Within harmonic transition-state theory on rev-vdW-DF2, the reaction Ru(CH2CHCH2)2(cod)* → Ru(CH2CHCH2)(CH2CCH2)(cod)* + H* on Ru(0001) precovered with 7.5 O per nm² (1.59 nm² cell, cod: 1,5-cyclooctadiene) (remark: this method missed its lab check on clean surfaces' barriers; may be too fast, as any rise to the separated fragments isn't counted) is found to have a log10 k_fwd (s⁻¹) at 200 °C of 3.7, a log10 k_fwd (s⁻¹) at 300 °C of 5.3 and a log10 k_fwd (s⁻¹) at 400 °C of 6.4.

Within harmonic transition-state theory on rev-vdW-DF2, the reaction IrF* → Ir* + F* on Ir(100) (remark: this method missed its lab check on barriers) is found to have a log10 k_fwd (s⁻¹) at 200 °C of -2.4, a log10 k_fwd (s⁻¹) at 300 °C of 0.2, a log10 k_fwd (s⁻¹) at 400 °C of 2.1 and a lg(k_rev/s⁻¹) at 300 °C, site-normalised, unit coverages of 9.5.

Within harmonic transition-state theory on r²SCAN+rVV10//rev-vdW-DF2, the reaction Rh(acac)(CO)2* + O* → Rh(acac)(CO)* + CO2* on Rh(211) precovered with 7.9 O per nm² (1.78 nm² cell, acac: acetylacetonate) (remark: the same calculation in rev-vdW-DF2 missed its lab check on clean surfaces' barriers; the surface itself rearranges; the layer rearranges into a higher form than its reference, and a lower one may exist; the barrier may be too high, as the path starts above the reactants' lowest state; the barrier may be too low, as DFT didn't follow the whole path; DFT didn't follow the whole path; the slab's lower magnetic state isn't used; may be too fast, as any rise to the separated fragments isn't counted) is found to have a common logarithm of the rate constant of the forward reaction in s⁻¹ per site, at 200 °C and unit coverages of -9.9, a common logarithm of the rate constant of the forward reaction in s⁻¹ per site, at 300 °C and unit coverages of -6.0 and a common logarithm of the rate constant of the forward reaction in s⁻¹ per site, at 400 °C and unit coverages of -3.2.

Within harmonic transition-state theory on RPBE//rev-vdW-DF2, the reaction MoCp2Cl2* → MoCp2Cl* + Cl* on Mo(110) precovered with 5.7 CH3 per nm² (slab area 1.75 × 10⁻¹⁴ cm² per cell) (remark: an adsorbed state may be short-lived; may be too fast, as any rise to the separated fragments isn't counted; the reactant is unbound in this method, so this means little) is found to have a log10 k_fwd (s⁻¹) at 200 °C of 7.9, a log10 k_fwd (s⁻¹) at 300 °C of 8.8 and a log10 k_fwd (s⁻¹) at 400 °C of 9.4.